Simulation summary

Crystal  Symmetry  System  Method  Result  measured
tungsten dinitride  No. 227  -  LC-ωPBE  calculated largest spacing between adjacent energy levels near the Fermi level 6.169 eV; calculated E_LUMO − E_HOMO 6.169 eV  -
La₄LuScO₉  No. 8  -  HSE  calculated largest spacing between adjacent energy levels near the Fermi level 5.177 eV; calculated E_LUMO − E_HOMO 5.177 eV  -
zinc(II) sulfide  No. 156  -  N12-SX  calculated largest spacing between adjacent energy levels near the Fermi level 3.493 eV; calculated E_LUMO − E_HOMO 3.493 eV  ZnS (phase not stated): band gap 3.68 eV (300 K, direct)
K2NiF4-type C2S  -  -  RS-DDH  calculated largest spacing between adjacent energy levels near the Fermi level 7.217 eV; calculated E_LUMO − E_HOMO 7.217 eV  -
alpha-cristobalite silicon dioxide  -  C at the Si position (CSi), sublattice concentration 1/16  DD-PBE0  calculated largest spacing between adjacent energy levels near the Fermi level 10.45 eV; calculated E_LUMO − E_HOMO 10.45 eV  undoped SiO2 (quartz, P3121): band gap 9.3 eV (single crystal, 298 K, indirect)
MnCr2Se4  P-1  -  r²SCAN  calculated largest spacing between adjacent energy levels near the Fermi level 0.516 eV; calculated E_LUMO − E_HOMO 0.516 eV  -
Ba2CaPd3O6  Fmmm  Sr substituting for Ba (8-fold site), 12.5% Sr  RS-DDH  calculated largest spacing between adjacent energy levels near the Fermi level 3.346 eV; calculated E_LUMO − E_HOMO 3.346 eV  -
Ca₃Mg₂Cu₂P₄  No. 164  -  HSE  calculated largest spacing between adjacent energy levels near the Fermi level 0.986 eV; calculated E_LUMO − E_HOMO 0.986 eV  -
ZnN6  C2  F substituting for N (site 4 of 8), 8.33% F  DSH  calculated largest spacing between adjacent energy levels near the Fermi level 5.532 eV; calculated E_LUMO − E_HOMO 5.532 eV; cell spin magnetic moment 2 μ_B; maximum site-projected spin moment 0.623 μ_B  -
Sr2ZrSnO6  P21/c  In substituting for Sn, 1 in 4  DD-PBE0  calculated largest spacing between adjacent energy levels near the Fermi level 5.361 eV; calculated E_LUMO − E_HOMO 0.000 eV; cell spin magnetic moment 1 μ_B; maximum site-projected spin moment 0.153 μ_B  -
Ge4S2SeTe  Cc  Bi substituting for Te, 1 in 4  HSE  calculated largest spacing between adjacent energy levels near the Fermi level 0.449 eV; calculated E_LUMO − E_HOMO 0.000 eV  -
Sr₂ZnO₂I₂  No. 12  -  r²SCAN  calculated largest spacing between adjacent energy levels near the Fermi level 3.913 eV; calculated E_LUMO − E_HOMO 3.913 eV  -
Mg₂HgZnTe₄  No. 6  neutral Mg interstitial (Mgᵢ), 32-atom supercell  GGA-PBEsol  calculated largest spacing between adjacent energy levels near the Fermi level 0.617 eV; calculated E_LUMO − E_HOMO 0.617 eV  -
lutetium digermanate  No. 12  neutral vacant Lu site (VLu), 33-atom supercell  HSE  calculated largest spacing between adjacent energy levels near the Fermi level 3.272 eV; calculated E_LUMO − E_HOMO 0.257 eV; cell spin magnetic moment 3 μ_B; maximum site-projected spin moment 0.585 μ_B  -
Ga₂Al₂PAs₃  No. 25  Te at the As position (TeAs) (site 1 of 2), sublattice concentration 1/12  PBEsol+D3(BJ)  calculated largest spacing between adjacent energy levels near the Fermi level 1.012 eV; calculated E_LUMO − E_HOMO 0.000 eV  -
Cd₅Hg₃Te₈  No. 8  -  r2SCAN+D3(BJ)  calculated largest spacing between adjacent energy levels near the Fermi level 0.256 eV; calculated E_LUMO − E_HOMO 0.256 eV  -